Calculated properties

Compound & Space group & Case & Method & Remark & a$_{iso}$(²⁷Al) [MHz] & Axial part b of the aluminum-27 hyperfine interaction (A∥ = A$_{iso}$ + 2b) [MHz] \\
\hline
wurtzite AlN & No. 186 & $\mathrm{Ca_{Al}}$–$\mathrm{Zn_{Al}}$ center, charge -1, spin 1/2, about Cs symmetry, nucleus: Al with 4 N at 1.88 to 1.90 Å, 3.21 Å from the atom with the most spin & DD-PBE0 on HSE06 geometries & the isotropic part lacks core polarization & 1.01 & 0.64 \\